{"formula": "anatase TiO2", "case": "defect pair of a Mg-on-Ti substitution and a N-on-O substitution, charge 0, spin 1/2, about Cs symmetry, nucleus: Ti with 6 O at 1.90 to 1.97 Å, 4.5 Å from the atom with the most spin, mean of 2 alike", "xc": "DD-PBE0 on HSE06 geometries", "⁴⁷Ti isotropic hyperfine coupling constant [MHz]": -0.55, "axial component of the ⁴⁷Ti hyperfine tensor, (A∥ − a_iso)/2 [MHz]": -0.10, "CQ(⁴⁷Ti) [MHz]": 11.8, "net spin within the atom's Voronoi cell [electrons]": 0.000}